DFT results

| Compound | Symmetry | System | Method | Result |
|---|---|---|---|---|
| CuCd2GaTe4 (copper cadmium gallium telluride) | I-42m, no. 121 | (110) surface | HSE06, as a correction to r²SCAN+rVV10 | IP (HSE06) 5.41 eV; E_vac − E_CBM (HSE06, most stable face) 3.90 eV |
| intermetallic Co4Al3Sn | R-3m, no. 166 | - | r2SCAN | ΔH_f -0.31 eV/atom |